Simulation summary

Formula & Space group & System & Method & Remark & Result \\
\hline
disordered RuO2 layer on Ru(0001), with 3.8 OH per nm² (a model of ruthenium's native oxide) versus amorphous HfO2 with 6.7 OH per nm² & - & initial uptake of tetrakis(dimethylamido)hafnium with no inhibitor, precursor gas at 10 Pa & transition-state theory on r2SCAN+rVV10 (no better than guessing on published processes) & this method missed its lab check on sticking probabilities; first steps on ideal surfaces, not a film's selectivity; one patch of a glass that a learned potential made; this approach missed its lab check on selectivity; uptake on oxidised Ru may be too high & log₁₀ of the uptake selectivity ratio, oxidized Ru over HfO$_{2}$, at 150 °C 0.0; log₁₀ of the uptake selectivity ratio, oxidized Ru over HfO$_{2}$, at 250 °C 0.0; log₁₀ of the uptake selectivity ratio, oxidized Ru over HfO$_{2}$, at 350 °C 0.0 \\
HfSi$_{2}$ & Cmcm & $\mathrm{V_{Si}}$, 4c Si position, closest atom Si at 2.58 Å & LAK + defect scattering theory & not checked against measurements & orientationally averaged specific residual resistivity (dilute limit) 41.2 μΩ cm per at.% \\
single In atom adsorbed on a suspended 2H-MoSe$_{2}$ monolayer & - & - & r2SCAN+rVV10+SOC & such values missed their lab check & charge-state transition level (0/+1) referenced to the VBM 1.07 eV; charge-state transition level (0/+1) under the CBM 0.40 eV; ε(+1/0) − E$_{vac}$ -4.41 eV; charge-state transition level (-1/0) referenced to the VBM 1.94 eV; charge-state transition level (-1/0) under the CBM -0.47 eV; ε(0/-1) − E$_{vac}$ -3.54 eV \\
amorphous indium gallium zinc oxide with an atomic ratio of In:Ga:Zn = 1:1:2 & - & Zn atom (bonded to 4 O at 1.88 to 2.06 Å), quenched sample no. 1, free of defects & HSE06 on r2SCAN geometries & such values missed their lab check; a learned potential made the glass & zinc-67 quadrupolar coupling C_Q 23.7 MHz \\